First-principles data

## bare (0001) surface of α-Al2O3, Si atom (in Br3Si; bonded to 3 Br, and to 3 O and Al of the surface) of reacted SiBr4 (split into Br3Si (on Al and O) and Br (on Al)), coverage 0.73 per nm²
r2SCAN+rVV10 results
remark: other products may be lower
minimum Si–Br bond length: 2.48 Å
largest bond length d(Si–Br): 2.50 Å
minimum Si–O bond distance to the substrate: 1.75 Å
longest Si–O(surf) bond length: 1.76 Å
Si(adsorbate)-Al(surface) bond distance: 2.42 Å
Δz above the uppermost heavy atom of the adsorbate-free surface: 1.2 Å